## 2H-WS2 (space group P63/mmc), W-site In
HSE06 results
distance from the In atom to its nearest neighbour, S (charge 0): 2.54 Å
displacement of the In atom from the lattice site (charge 0): 0.05 Å
distance from the In atom to its nearest neighbour, S (charge -1): 2.53 Å
displacement of the In atom from the lattice site (charge -1): 0.05 Å
distance from the In atom to its nearest neighbour, S (charge -2): 2.52 Å
displacement of the In atom from the lattice site (charge -2): 0.05 Å